DFT results

| Crystal | Symmetry | Method | Colour CIELAB (L*) | Colour CIELAB (a*) | Colour CIELAB (b*) | Colour CIELAB (C*) |
|---|---|---|---|---|---|---|
| Zn3Sr3Si | No. 12 | r²SCAN | 73 | 4 | 0.00 | 4 |
| Sc2RuGa | P4/mmm | r²SCAN | 77 | 2 | 3 | 3 |
| Al6MoNb | No. 123 | r²SCAN | 77 | 0.00 | -2 | 2 |
| AuPd3La2Si4 | No. 115 | r²SCAN | 74 | 2 | 2 | 3 |
| In2Ir3La5 | No. 199 | r²SCAN | 73 | -1 | -4 | 4 |
| ZrCu8In3 | P3m1 | r²SCAN | 86 | 0.00 | 8 | 8 |
| Pt2LaCaP2 | No. 164 | r²SCAN | 66 | 4 | 6 | 7 |
| SnNi2Y2 | No. 127 | r²SCAN | 78 | 4 | 0.00 | 4 |
| SnPt7Ge2 | No. 139 | r²SCAN | 81 | 0.00 | 2 | 2 |
| Ni2La2I | No. 187 | r2SCAN+rVV10 | 71 | 1 | -1 | 2 |
| In2Zn2Rh3 | No. 12 | r²SCAN | 77 | 1 | 7 | 7 |
| Sn3AuK | No. 107 | r²SCAN | 75 | 2 | -3 | 4 |
| TlBe2Hf2 | No. 65 | r²SCAN | 74 | 1 | -2 | 2 |
| Pd5HfP | No. 123 | r²SCAN | 81 | -4 | 6 | 7 |
| Pd2ZrY | No. 123 | r²SCAN | 76 | -2 | 23 | 23 |
| Cu3Si | No. 59 | r²SCAN | 70 | 1 | -12 | 12 |
| PtPd12Mg3 | No. 123 | r²SCAN | 83 | 3 | 3 | 4 |
| Ni19Lu5B6 | No. 191 | r²SCAN | 83 | -2 | 3 | 3 |
| Sn3Rh2Ba3 | No. 63 | r²SCAN | 72 | 4 | 3 | 5 |
| Fe2Ge3 | No. 167 | r²SCAN | 78 | 0.00 | 0.00 | 1 |
| ZrBiSi2O8 | No. 119 | r²SCAN | 44 | -11 | 4 | 12 |
| GaZnZr4 | No. 124 | r²SCAN | 79 | -2 | 0.00 | 2 |
| YNiCu | Pmma | r²SCAN | 81 | 0.00 | 3 | 3 |
| Ni4YSb2 | No. 136 | r²SCAN | 75 | 0.00 | 7 | 7 |